WMoO6 [R3m], +1% uniaxial strain along [0001]
functional: ωB97X
average volume per atom: 14.3 Å³/atom

MgO8S2Sr [R-3], +1.5% biaxial strain in the (0001) plane
functional: DFT-PBEsol
average volume per atom: 11.9 Å³/atom

Ag3Pt [Pm-3m], -1% biaxial strain in the (111) plane
functional: DFT-PBEsol
lowest Γ-point phonon frequency excluding acoustic modes (imaginary reported as negative): 118.6 cm⁻¹

Zr2TiN [Immm]
functional: optB88-vdW
average DOS within approximately ±0.2 eV of the Fermi level: 0.819 states/eV per atom
average Fermi velocity: 2.797 10⁵ m/s

Se2Te6TiZr3 [P2/m], +2% biaxial strain in the (001) plane
functional: rVV10
average DOS within approximately ±0.4 eV of the Fermi level: 0.398 states/eV per atom
strain energy: 4.540 meV atom⁻¹
mean in-plane stress σ∥ (positive = tensile): 1.216 GPa

Pb6SeTe5 [C2/m]
functional: DFT-r2SCAN
remark: doubtful
mh* (harmonic average over directions): 0.127 mₑ

BaCl4I4Sr3 [I4mm]
functional: SevenNet-0 (machine-learned potential)
enthalpy of formation: -2.20 eV atom⁻¹

InO8Sc3Zn2 [R-3m]
functional: TASK
remark: doubtful
mh* (harmonic average over directions): 1.664 mₑ